Calculated properties

- hexagonal 4H-SiC(11-20), initially bare, with S adsorbed at 3.7 per nm², reaction H2S(g) → S(surface) + H2(g), 1.07 nm² surface cell: HSE06//r2SCAN+rVV10 (remark: r2SCAN+rVV10 missed its lab check on metals) mean energy change of the reaction on going from zero to this coverage -1.27 eV